cubic CsRbAu2 (space group Fm-3m) by DFT-r2SCAN → cell volume per atom 36.9 Å³ per atom
monoclinic Sn2(PO4)F (space group P21/c), without spin polarization by r2SCAN+rVV10 → cell volume per atom 16.8 Å³ per atom
orthorhombic Ni2TeS2 (space group Pbcn) by r2SCAN+rVV10 → cell volume per atom 16.2 Å³ per atom
SiTeS4 (space group C2221) by r2SCAN+rVV10 → ΔHf -0.27 eV per atom
monoclinic WMoN4 (space group P21) by DFT-r2SCAN → ΔHf -0.15 eV per atom
YRhZnSi (space group P4/nmm) by DFT-r2SCAN → magnetic moment 0.00 μB/atom
triclinic Ba2Cu2Se3 (space group P-1) by DFT-r2SCAN → cell volume per atom 30.7 Å³ per atom
GdNiO2 (space group C2/m) by r2SCAN+U → magnetic moment 0.00 μB/atom
HfMnNiZn2Ge4 (space group Pmm2) by DFT-r2SCAN → crystallographic density Dx 7.54 g/cm3, formation energy with respect to competing phases 184 meV/atom, atomisation energy per atom 3.76 eV per atom, electronic density of states at the Fermi level N(EF) 0.25 per eV per atom
monoclinic CuCrTiO4 (space group P21) by r2SCAN+U → computed minimum direct energy gap 0.95 eV
triclinic Fe23O25 (space group P-1) by r2SCAN+U → elastic shear modulus 68 GPa, elastic modulus 179 GPa [lab value: Fe0.92O (alloy, wüstite, Fm-3m): shear modulus = 46.1 GPa (single crystal, 298 K, Hill average from single-crystal moduli)]
SrLa2ZnO5 (space group Pbcm) by DFT-r2SCAN → cell volume per atom 14.3 Å³ per atom